Calculated properties

We ran r²SCAN + SOC on conduction electrons in Ba₂MgSbAs [No. 36] and found that its Seebeck coefficient at 300 K (doping 1e+18 per cm³) is -398 μV/K, its Seebeck coefficient at 300 K (doping 1e+19 per cm³) is -208 μV/K, its Seebeck coefficient at 300 K (doping 1e+20 per cm³) is -67 μV/K and its Seebeck coefficient at 300 K (doping 1e+21 per cm³) is -31 μV/K.
We ran HSE06 on conduction electrons in KNdTe₂ [No. 166] and found that its Seebeck coefficient at 300 K (doping 1e+18 per cm³) is -521 μV/K, its Seebeck coefficient at 300 K (doping 1e+19 per cm³) is -325 μV/K, its Seebeck coefficient at 300 K (doping 1e+20 per cm³) is -145 μV/K and its Seebeck coefficient at 300 K (doping 1e+21 per cm³) is -41 μV/K.
When hole carriers in corundum-type In₂O₃ is calculated with HSE06 + SOC, the Seebeck coefficient at 300 K (doping 1e+18 per cm³) is 820 μV/K, the Seebeck coefficient at 300 K (doping 1e+19 per cm³) is 622 μV/K, the Seebeck coefficient at 300 K (doping 1e+20 per cm³) is 424 μV/K and the Seebeck coefficient at 300 K (doping 1e+21 per cm³) is 229 μV/K.
We ran HSE06 + SOC on hole carriers in Na₂O₂ [No. 189] and found that its Seebeck coefficient at 300 K (doping 1e+18 per cm³) is 708 μV/K, its Seebeck coefficient at 300 K (doping 1e+19 per cm³) is 510 μV/K, its Seebeck coefficient at 300 K (doping 1e+20 per cm³) is 315 μV/K and its Seebeck coefficient at 300 K (doping 1e+21 per cm³) is 136 μV/K.
We ran HSE06 + SOC on hole carriers in Sr₄Al₆O₁₂(SO₄) [No. 217] and found that its Seebeck coefficient at 300 K (doping 1e+18 per cm³) is 574 μV/K, its Seebeck coefficient at 300 K (doping 1e+19 per cm³) is 377 μV/K, its Seebeck coefficient at 300 K (doping 1e+20 per cm³) is 190 μV/K and its Seebeck coefficient at 300 K (doping 1e+21 per cm³) is 60 μV/K.
We ran r²SCAN + SOC on conduction electrons in CaTi₂O₅ [No. 55] and found that its Seebeck coefficient at 300 K (doping 1e+18 per cm³) is -684 μV/K, its Seebeck coefficient at 300 K (doping 1e+19 per cm³) is -486 μV/K, its Seebeck coefficient at 300 K (doping 1e+20 per cm³) is -294 μV/K and its Seebeck coefficient at 300 K (doping 1e+21 per cm³) is -124 μV/K.
We ran HSE06 + SOC on conduction electrons in Ba₂SiTe₄ [No. 11] and found that its Seebeck coefficient at 300 K (doping 1e+18 per cm³) is -506 μV/K, its Seebeck coefficient at 300 K (doping 1e+19 per cm³) is -313 μV/K, its Seebeck coefficient at 300 K (doping 1e+20 per cm³) is -138 μV/K and its Seebeck coefficient at 300 K (doping 1e+21 per cm³) is -22 μV/K.
When hole carriers in AuBr [No. 138] is calculated with HSE06 + SOC, the Seebeck coefficient at 300 K (doping 1e+18 per cm³) is 626 μV/K, the Seebeck coefficient at 300 K (doping 1e+19 per cm³) is 428 μV/K, the Seebeck coefficient at 300 K (doping 1e+20 per cm³) is 231 μV/K and the Seebeck coefficient at 300 K (doping 1e+21 per cm³) is 63 μV/K.